{"compound": "VWGe2Si2(010) surface", "space_group": "Cmmm, no. 65", "system": "12.0 Å film", "method": "PET-OMat-S (machine-learned potential)", "surface formation energy [J/m2]": 1.59}
{"compound": "ordered In0.2Ga0.8As", "space_group": "I-4, no. 82", "system": "Be_Ga, 25% Be", "lab value": "In0.2Ga0.8As (alloy, F-43m): band gap 1.13 eV (film, 300 K, direct, epitaxial single crystal on (100) GaAs, n = 1e17 to 1e18 cm-3, electroreflectance)", "method": "PBEsol", "calculated largest energy gap near the Fermi level [eV]": 0.926, "calculated ε(lowest unoccupied) − ε(highest occupied) [eV]": 0.000}
{"compound": "CsLuS2(11-20) surface", "space_group": "R-3m, no. 166", "system": "5.9 Å film", "method": "HSE06@PBE", "calculated bandgap [eV]": 2.83}
{"compound": "NaCl-type lutetium monobismuthide(001) surface", "system": "18.4 Å film", "method": "rSCAN", "remark": "doubtful: it includes the strain energy of another functional's geometry", "surface formation energy [J/m2]": 0.52}